Calculated properties

the gas-phase ligand exchange BCl3 + AlI3 → BCl2I + AlClI2 / PBE0-D3(BJ)//ωB97X-D3(BJ) (remark: not checked against measurements) / 298 K enthalpy of the transition structure for elementary step 1 of 2 on the singlet PES relative to infinitely separated reactants -20.5 kJ mol⁻¹
bond scission in SiHCH3* yielding SiCH3* + H* on hexagonal MoSi2(10-11) terminated by Si atoms / r2SCAN+rVV10//rev-vdW-DF2 (remark: not checked against measurements) / surface reaction energy ΔE, each adsorbate in its own cell -0.59 eV
Lu1 Pd2 Si1 (space group Pnma), r2SCAN structure, axes c < b < a / HSE06 / average carrier speed at the Fermi level 5.02 ×10⁵ m/s
K + Hf system (two neutral atoms in free space), lowest electronic state found, classical scattering by the repulsive part of the potential, by centre-of-mass energy / scalar-relativistic PBE0 (remark: not checked against measurements) / transport cross section at 100 eV 4.35 Å² / transport cross section at 300 eV 2.63 Å² / transport cross section at 1000 eV 1.40 Å² / transport cross section at 3000 eV 0.729 Å²
Ru(dmbd)(CO)3 adsorbed on Ru(0001) precovered with 7.5 NH per nm², 1.59 nm² cell, dmbd: 2,3-dimethylbutadiene / optB88-vdW//rev-vdW-DF2 (remark: the same calculation in rev-vdW-DF2 missed its lab check on clean surfaces) / adsorption energy (negative values indicate binding) -2.75 eV
the gas-phase reaction HfCl4 + cyclo[OSiH2OSiH2] → Hf(OSiH2OSiH2Cl)Cl3, second reactant: a molecular model of a siloxane ring of two Si; surface modeled: silica / ωB97M-V//ωB97X-D3(BJ) (remark: not checked against measurements) / singlet TS enthalpy relative to isolated reactants (T = 298 K) -49.0 kJ mol⁻¹
rhodium aluminide (space group Pm-3m), substitutional Nb on the Al sublattice at an anti-phase boundary on (110), with a shift of 1/2[1-11], after sliding sideways from the ideal structure / r²SCAN (remark: not checked against measurements) / ΔE_seg (site adjacent to the fault plane, nearest position, negative = segregation favored) -1.022 eV
otherwise H-covered (000-1) surface of 4H-SiC, reaction SiH2(g) + CH3* → CH2(SiH3)* (insertion in a surface bond) at a surface C atom, a neighbouring C bears H, 0.98 nm² cell / r2SCAN+rVV10 / transition-state Bader charge of the reacting C atom -0.17 e / transition-state Bader charge of the reacting H atom -0.49 e / transition-state Bader charge of the reacting Si atom 1.87 e
Si–C scission (cluster: Si(CH3)2(OH)-CH3, model for: low-k OSG, etchant: aq. HF2⁻), 3 further explicit waters, etchant at 1 mol/L, direct path with no adduct / DLPNO-CCSD(T)/CBS//B3LYP-D4 plus ωB97M-V/SMD solvation (remark: this method missed its lab check; B3LYP-D4 and ωB97M-V disagree, so the saddle may be misplaced) / overall free-energy barrier ΔG‡ (25 °C, largest climb from the reactants or any earlier minimum) 166.6 kJ mol⁻¹ / log10(k_Eyring/s⁻¹) per bond at 25 °C with 1 mol/L etchant -16.4
the CsCl-type RuAl(110) / 12.7 Cl atoms per nm² / CsCl-type RuAl(110) junction, listed from the bottom up, close-packed rows parallel / r2SCAN + Landauer transport (remark: this method missed its lab check on sharp joins of pure metals; an idealized interface; tunneling, so only an order of magnitude; it has moments that may be an artifact) / areal resistance 151 fΩ m² / mean reflection coefficient for electrons 99.5 % / Landauer conductance per unit area 0.006609 ×10¹⁵ S/m²
bare TiN(100) slab, reaction [C4H9O3P]H* + RuO4 → [C4H9O3P]ORuO2(OH)* at a full inhibitor layer of butylphosphonic acid (bound by BuPO3H2 → PC4H10O3* + ½ H2; 5.6 per nm²), 1.78 nm² cell / optB88-vdW//r2SCAN+rVV10 (remark: not checked against measurements; its electronic state is in doubt) / reaction energy with the products still adsorbed, referenced to the separated reactants -1.35 eV
the reaction SiI3CH2CHCH2* → CH2CHCH2* + SiI3* on Si-terminated IrSi(011) (axes b < a < c) / harmonic transition-state theory on optB88-vdW//rev-vdW-DF2 (remark: the same calculation in rev-vdW-DF2 missed its lab check on barriers) / log10 of the rate constant of the forward reaction in s⁻¹ at 200 °C 6.2 / log10 of the rate constant of the forward reaction in s⁻¹ at 300 °C 7.5 / log10 of the rate constant of the forward reaction in s⁻¹ at 400 °C 8.5 / log10 of the reverse reaction rate per site in s⁻¹ at unit coverages and 300 °C -5.4 / log10 of the reactive sticking probability at 300 °C -0.3
a free-standing (010) film of 6 cation layers cut from polar orthorhombic (Pca21) ZrO2, polar axis c, with 2 H2O taken up on each face per 27 Å² cell / r2SCAN on r2SCAN+rVV10 geometries (remark: not checked against measurements; sensitive to the arrangement of H) / abs. face-to-face vacuum-level offset 0.00 eV
substitutional H at the O site in an amorphous SiO2 stack between TaN(001) electrodes with 4.0 extra O/nm², 2.6 Å from the electrode's outer plane at interface 1, at a site bonded to 1 Si + 1 Ta, 8.0×10¹³ per cm² / LAK (remark: one site in one model; not checked against measurements) / defect formation energy, EF set by the metal electrode, μ from the total energies of the H2 and O2 molecules 4.92 eV
bare wurtzite ZnO(10-10), ordered monolayer of the thiol C12H26S (R-SH → RS* + H*, R = dodecyl, H* on a surface anion), 4.47 molecules per nm², 3 per cell / rev-vdW-DF2 (remark: not checked against measurements) / grafting energy per molecule from the vapour onto the ungrafted surface (favourable when negative) -2.69 eV / reaction energy per unit area relative to the uncoated surface and gas-phase molecules (negative = favorable) -12.0 eV/nm²
Nb,N-codoped polar orthorhombic HfO2 (Pca2₁) with Nb on 3.12% of cation sites and N on 1.56% of anion sites, stress-free, one quasi-random Hf31NbO63N cell, uniform polarization reversal through the tetragonal structure / HSE06 on r2SCAN+rVV10 geometries / theoretical energy gap (at the transition state) 4.9 eV